## Ti in place of one Si atom 0.7 Å below the Si/Ti-terminated TiSi(210) surface, axes b < c < a
r2SCAN+rVV10 on rescaled rev-vdW-DF2 geometries results
remark: the same calculation in rev-vdW-DF2 missed its lab check on pure metals
formation energy of substitutional Ti on the Si site (referenced to the elemental solids): 2.65 eV
segregation energy relative to the equivalent site 5.0 Å below the surface (negative if this site is favored): -0.21 eV

## adsorbed Si<sub>2</sub>Cl<sub>6</sub> on Si-terminated Mo<sub>3</sub>Si(110) carrying 5.2 pre-adsorbed I per nm², surface cell area 1.35 nm²
RPBE//rev-vdW-DF2 results
remark: the same calculation in rev-vdW-DF2 missed its lab check on clean surfaces
adsorption energy ΔE<sub>ads</sub> (exothermic negative): 0.39 eV

## Ag in place of one Ru atom 4.4 Å below the Ru(10-11) surface
RPBE on rescaled rev-vdW-DF2 geometries results
remark: the same calculation in rev-vdW-DF2 missed its lab check on pure metals
formation energy of substitutional Ag on the Ru site (referenced to the elemental solids): 1.83 eV

## amorphous In-Ga-Zn oxide (In:Ga:Zn = 2:1:2), O atom (bonded to 2 In, 1 Ga and 1 Zn; 3.22 Å from the defect) at an O vacancy holding two H (charge 0; as two H on metals; the missing O was bonded to 3 In and 1 Zn; nearest metals In at 2.0 Å, Zn at 2.1 Å, In at 2.2 Å, In at 2.3 Å and Zn at 3.6 Å)
DFT-r2SCAN results
remark: not checked against measurements; a learned potential made the glass; with the core hole its sign may differ
initial-state O 1s core-level shift (CLS) from the mean O binding energy in the defect-free film: -0.34 eV
initial-state O 1s core-level shift (CLS) from the same atom's binding energy in the pristine structure: 0.13 eV

## Mo [Im-3m], ordered alloy with Mg on 1 of 16 Mo sites, neutral Mo15Mg cell of symmetry Pm-3m
RPBE results
mean a-axis lattice parameter in terms of the host cell: 3.180 angstrom

## the reaction NH* + O* → OH* + N* on Hf/N-terminated HfN(100)
RPBE//rev-vdW-DF2 results
activation energy E<sub>a</sub> (reference: reactants adsorbed separately): 1.31 eV

## bare (111)-oriented aluminum surface, ordered monolayer of the phosphonic acid C11H25O4P (R-PO(OH)2 → RPO3H* + ½ H2, R = 11-hydroxyundecyl), areal density 4.84 nm⁻², 1-molecule supercell
rev-vdW-DF2 results
remark: not checked against measurements; a thicker slab binds a little more weakly
grafting energy per molecule from the vapour onto the ungrafted surface (favourable when negative): -3.33 eV
reaction energy per unit area relative to the uncoated surface and gas-phase molecules (negative = favorable): -16.1 eV/nm²

## single Ge adatom on bare CoSi2(111), ending in a Si-Co-Si trilayer
transition-state theory on r2SCAN+rVV10 results
remark: this method missed its lab check on barriers
k<sub>hop</sub> per path along the easiest direction (T = 25 °C): 62 s⁻¹
k<sub>hop</sub> per path along the easiest direction (T = 100 °C): 8400 s⁻¹
k<sub>hop</sub> per path along the easiest direction (T = 250 °C): 2.2e+06 s⁻¹
k<sub>hop</sub> per path along the easiest direction (T = 400 °C): 5e+07 s⁻¹

## sapphire (aluminium oxide), Ag substitutional on Al, charge -1, spin 1/2, about C1 symmetry, nucleus: Ag with 6 O at 2.02 to 2.31 Å, part of the defect and with the most spin
r2SCAN on HSE06 geometries results
integrated spin magnetization in the atom's Voronoi volume: 0.495 electrons

## amorphous 1:3:6 indium-gallium-zinc oxide, 14 non-hydroxyl O atoms (those within 4 Å of the defect) at two interstitial H from a split H2 (charge 0; as one H on metal and a hydroxyl; the metals nearest to either H are Zn at 1.7 Å, Zn at 1.8 Å, Ga at 2.3 Å, Zn at 2.5 Å and In at 2.7 Å)
DFT-r2SCAN results
remark: not checked against measurements; a learned potential made the glass
average defect-induced change in the initial-state O 1s binding energy of the same atoms: 0.08 eV

## gas-phase dissociative ionization e⁻ + Ti(SiMe3)(OMe)3 → Ti(OMe)3⁺ + SiMe3 + 2 e⁻
B2GP-PLYP-D3(BJ)//ωB97X-D3(BJ) results
remark: not checked against measurements
thermodynamic threshold energy at 0 K: 8.60 eV

## H<sub>2</sub>* on Si-terminated tetragonal WSi<sub>2</sub>(112) with F* preadsorbed at 7.2 nm⁻², surface cell area 1.24 nm²
rev-vdW-DF2 results
remark: this method missed its lab check on clean surfaces; the surface itself rearranges; may include a further rebuilding of the surface
adsorption energy ΔE<sub>ads</sub> (exothermic negative): -0.10 eV
shift in adsorption energy vs. the clean surface (positive if weaker): -0.03 eV

## tetragonal (P42/nmc) Hf0.5Zr0.5O2 with Y on 6.25% of the cation sites and Ta on 6.25% of the cation sites, clamped to the polar phase's (001) plane at 0% biaxial strain, in its own lowest orientation, one quasi-random Hf14Zr14Y2Ta2O64 cell
r2SCAN+rVV10 results
d<sub>mean</sub>(Ta), bond length: 1.957 angstrom
d<sub>mean</sub>(O), bond length: 2.130 angstrom

## amorphous ternary oxide containing indium and gallium in a mole ratio of 3 to 1, In atom (bonded to 5 O at 2.07 to 2.19 Å), pristine, quenched model 7
r2SCAN with semicore states results
remark: such values missed their lab check, which had only other elements; a learned potential made the glass
C_Q(¹¹⁵In): 384 MHz

## (0001)-oriented hexagonal La<sub>2</sub>O<sub>3</sub> with a hydroxylated surface carrying 10.0 OH sites per nm², O atom (bonded to H and C; donating an H bond to O) of intact adsorbed acetic acid, surface coverage 0.83 nm⁻²
r2SCAN ΔSCF on r2SCAN+rVV10 geometries results
remark: not checked against measurements; one of several forms of this termination; the surface is metastable, as it has a lower form; at best metastable, as a reacted form is lower; a bond of the surface opens; a little less sure, as it converged slowly
O 1s CLS vs. gaseous AcOH (O site bonded to H and C): -4.50 eV
final-state (screening) part of the O 1s shift relative to O bonded to H and C in gaseous AcOH: -1.69 eV

## hydroxylated monoclinic ZrO<sub>2</sub> (-111) facet with 4.5 μ-OH groups per nm², Hf atom (in C4H12HfN2; bonded to 2 N, and to 4 O of the surface) of the adsorbed product of the step O-H* + O-Hf(NMe2)3* → (O)2Hf(NMe2)2* + HNMe2 (earlier: Hf(NMe2)4 binds at O-H and loses NMe2 as HNMe2), surface coverage 0.75 nm⁻²
r2SCAN ΔSCF on r2SCAN+rVV10 geometries results
remark: its lab check passed, but had no case like this; its calibration, in a metal, may not carry over; the product may have lower forms; less sure for a transition metal in a compound
binding energy E<sub>b</sub> of the hafnium 4f7/2 level with respect to the vacuum level of the surface without adsorbates (calibrated to one measured line): 19.94 eV

## (2×1)-reconstructed Si(100) surface with each dimer capped by one OH and one H and all OH on the same side of the row, band of the Si-H stretch of SiH bonded to three Si (2 modes per cell) at the reacting site after the step O-H* + O-MoO2Cl* → (O)2MoO2* + HCl (earlier: MoO2Cl2 binds at O-H and loses Cl as HCl), cell area 1.2 nm²
r2SCAN+rVV10 results
remark: the product may have lower forms
mean bond distance of the stretching bonds: 1.489 angstrom
Cartesian IFC between the bonded atoms in the bond direction: 16.4 eV/Å²

## (111) surface of CdF<sub>2</sub>, reaction Cd(acac)* + F* → Cd vacancy + CdF(acac)(g) at a top Cd atom (originally bonded to 7 F), 1.50 nm² surface cell
r2SCAN+rVV10 results
remark: not checked against measurements
desorption energy of the etching product: 4.45 eV

## wurtzite GaN [P63mc], Mn on Ga's site next to Sn on Ga's site, charge 0, spin 5/2, about C1 symmetry, nucleus: Ga with 4 N at 1.91 to 1.96 Å, 3.19 Å from the atom with the most spin
DFT-HSE06 results
C<sub>Q</sub>(⁶⁹Ga): -9.27 MHz
quadrupole asymmetry parameter: 0.27
integrated spin magnetization in the atom's Voronoi volume: 0.007 electrons
integrated s spin density inside the atomic PAW sphere: 0.002 electrons
integrated p spin density inside the atomic PAW sphere: 0.002 electrons
d-projected spin magnetization within the atom's PAW sphere: 0.002 electrons

## β-Si<sub>3</sub>N<sub>4</sub>(0001), 6.0 nm⁻² NH<sub>2</sub> + 6.0 nm⁻² NH, + 2.7 nm⁻² HCl, one impact of a neutral 25 eV Ar atom, incident along the normal, on a line that passes 1.67 Å from Cl 1.9 Å above the top and 1.51 Å from H 0.5 Å above the top, slab at 0 K, depths below the host's highest atom, negative above it
r2SCAN molecular dynamics results
remark: one trajectory, not a mean
ΔE<sub>pot</sub> at 201.1 fs: 6.87 eV
ΔE<sub>pot</sub> at 241.1 fs: 7.10 eV
ΔE<sub>pot</sub> at 362 fs: 5.23 eV

## surface reaction HCOOH_ads → HCO_ads + OH_ads on Rh(211) with a Cl precoverage of 5.6 × 10¹⁴ atoms/cm², surface cell area 1.07 nm²
harmonic transition-state theory on RPBE//rev-vdW-DF2 results
remark: the barrier may be too high, as the path starts above the reactants' lowest state; the layer rearranges into a higher form than its reference, and a lower one may exist; the reactant is unbound in this method, so this means little
log10 of the forward rate coefficient in s⁻¹ at 200 °C: -2.8
log10 of the forward rate coefficient in s⁻¹ at 300 °C: -0.2
log10 of the forward rate coefficient in s⁻¹ at 400 °C: 1.6

## surface step CH<sub>2</sub>C(O)CCHC* + O* → CHC(O)CCHC* + OH* on the (100) face of iridium
rev-vdW-DF2 results
remark: this method missed its lab check; a lower path, on which other bonds change too, may exist
activation energy E<sub>a</sub> (reference: reactants adsorbed separately): 1.12 eV

## ScAl [Pm-3m], Y migration by the vacancy mechanism, starting from Y on Al's site and a vacancy of Al, whose lowest pair has Y moved to Sc's site
RPBE on r2SCAN geometries results
remark: not checked against measurements; the whole cell distorts, so it may depend on the cell's size; an upper bound; activation energies built on it missed their lab check
migration barrier in all three dimensions: 2.82 eV
peak energy of the highest impurity–vacancy exchange step, measured from the most strongly bound impurity–vacancy pair: 1.84 eV

## aluminium nitride, N vacancy next to a Zr substitutional on Al, charge 0, spin 1, about Cs symmetry, nucleus: N with 4 Al at 1.90 to 1.94 Å and 1 Zr at 2.86 Å, 2.86 Å from the atom with the most spin
r2SCAN on HSE06 geometries results
¹⁴N NQCC: 0.68 MHz
integrated spin magnetization in the atom's Voronoi volume: 0.057 electrons